bare GaN (10-10) substrate, surface Ga atom (bonded to 3 N, and to O of the adsorbate; level with the adsorbate-free surface's top heavy atom) beside intact adsorbed EtOH, θ = 1.01 nm⁻² by r2SCAN+rVV10 (remark: at best metastable, as a reacted form is lower) → min. Ga-N bond distance 1.85 Å, maximum bond distance r_max(Ga–N) 1.96 Å, Ga(surface)-O(adsorbate) bond distance 1.98 Å
fluorinated α-phase Al2O3(0001) with 15.3 F per square nanometre, ligand transfer F* + AlCl(CH3)2 → Cl* + AlF(CH3)2, which hands Cl to a top Al atom (originally bonded to 3 O and 3 F; already with 1 Cl in place of as many F), 1.37 nm² surface cell by r2SCAN+rVV10 (remark: this method missed its lab check on barriers; a lower path may exist; a surface atom is also pulled from its site; the product has a lower form) → overall energy barrier, desorption included (largest energy rise from any state to any later state) 2.58 eV
surface reaction SiIOC(CH3)(CHC(CH3)(O))(ads) → SiOC(CH3)(CHC(CH3)(O))(ads) + I(ads) on IrSi(011) with Si termination (b < a < c setting) by rev-vdW-DF2 (remark: this method missed its lab check) → intrinsic activation energy of the surface step, from the adsorbed reactant 0.73 eV
Ga2O3(s) (C2/m), etch reaction 1/2 Ga2O3(s) + 3 Htfac(g) → Ga(tfac)3(g) + 1.5 H2O(g) (tfac = trifluoroacetylacetonate) by RPBE//r2SCAN+rVV10 (remark: only r2SCAN+rVV10 has a lab check's verdict) → total reaction energy per atom removed -0.13 eV
CH3NC* → CH2NC* + H* step on ruthenium/silicon-terminated CsCl-type RuSi(110) by rev-vdW-DF2 (remark: not checked against measurements) → ΔE_rxn (species adsorbed separately) 0.76 eV
fluorine-terminated TiN(111) with fluorine on every site that the next nitrogen layer would occupy, reaction F* + H2 → H* + HF, 0.93 nm² supercell by r2SCAN+rVV10 (remark: this method missed its lab check on barriers) → activation barrier from the adsorbed state 1.80 eV, energy of the transition state with respect to the separated reactants 1.75 eV
pair of neutral Ne and As atoms in vacuum, ΔE = E_pair − ΣE_atom, lowest electronic state identified by scalar-relativistic MP2 (remark: not checked against measurements) → potential energy of interaction with the atoms 1 Å apart 51.64 eV, potential energy of interaction with the atoms 1.1 Å apart 32.22 eV, potential energy of interaction with the atoms 1.2 Å apart 20.76 eV, potential energy of interaction with the atoms 1.3 Å apart 13.87 eV, potential energy of interaction with the atoms 1.4 Å apart 9.630 eV, potential energy of interaction with the atoms 1.5 Å apart 6.971 eV
the gas-phase reaction PCl → P + Cl by PBE0-D3(BJ) → R(P-Cl_LG) in the reactant, LG = leaving group 2.015 Å, summed Wiberg-Mayer bond order to the departing ligand 1.21, relaxed stretching force constant of the bond being broken 302 N/m, net Bader charge on the leaving group in the reactant -0.58 e, ΔE_elec for dissociation into unrelaxed fragments 343 kJ mol⁻¹
gas-phase dissociative ionization e⁻ + GeH2MeCl → GeH2Me + Cl⁺ + 2 e⁻ by r2SCAN-D4//ωB97X-D3(BJ) (remark: not checked against measurements) → 0 K thermochemical limit for the reaction 17.22 eV
ScNi4As2 (P4_2/mnm, No. 136), r2SCAN-relaxed structure by r2SCAN + spin-orbit coupling → ⟨vF⟩ 2.95 ×10⁵ m/s
GeCl4 on an a-HfO2 surface with an OH density of 6.7 nm⁻², undissociated, 0.84 molecules/nm² by r2SCAN+rVV10 (remark: one small patch, and a learned potential made the glass; at best metastable, as a reacted form is lower in r2SCAN+rVV10) → deformation energy of the surface 1.79 eV, E_def(adsorbate) 2.53 eV, adsorbate-surface interaction energy E_int at the adsorbed geometry -5.69 eV, nonlocal dispersion contribution to the adsorption energy -0.51 eV, adsorption-induced change in zero-point energy 0.03 eV, highest adsorbate harmonic frequency 370 cm⁻¹
ruthenium monoaluminide (RuAl) (Pm-3m, No. 221), (110) equi-biaxial tensile straining with free Poisson relaxation perpendicular to the plane by r²SCAN (remark: run without spin, though a magnetic state lies lower at the highest stress; past the first instability in r2SCAN) → lowest phonon frequency at 8% biaxial strain (small-supercell wavevectors, translational modes excluded, negative if imaginary) -1.55 THz, lowest phonon frequency at 10% biaxial strain (small-supercell wavevectors, translational modes excluded, negative if imaginary) -2.79 THz